DFT results

monoclinic Rb2Ag2SiGeO6 (C2) was studied in DFT (PBEsol), where its reciprocal of the direction-averaged inverse hole effective mass equals 1.121 mₑ.
La2ScAlO6 (Fm-3m) was studied in DFT (PBE) (remark: doubtful), where its reciprocal of the direction-averaged inverse hole effective mass equals 1.010 mₑ.